| Compound | Space group | System | Method | Softest optical mode frequency at q = 0 (negative if unstable) [cm⁻¹] | Phonon contribution to the basal-plane electrical resistivity at 300 K [micro-ohm cm] | Phonon contribution to the c-axis resistivity at 300 K [micro-ohm cm] | Electron-phonon coupling parameter | Mean free path le of conduction electrons at 300 K [nm] |
|---|---|---|---|---|---|---|---|---|
| AgCu3 | #139 | with the lattice vectors of Cu3In | DFT (r2SCAN) | 101.9 | 2.837 | 2.748 | 0.196 | 27.92 |